Calculated properties

At the MACE-MPA-0 (machine-learned potential) level, GeZr₂NbO₈ (space group #115) (remark: without LO-TO splitting) shows a maximum zone-center phonon frequency (no LO-TO splitting) of 658 1/cm. At the GGA-PBEsol level, ZnNiSi₂O₆ (space group #15) shows a calculated E_gap of 1.41 eV. At the LAK level, InAuO (space group #67) shows a DOS within ~0.4 eV of EF of 0.106 states/eV per atom. According to GGA-PBE, InSi₂TaO₈ (space group #119) has a mh* (harmonic average over directions) of 2.495 m_e.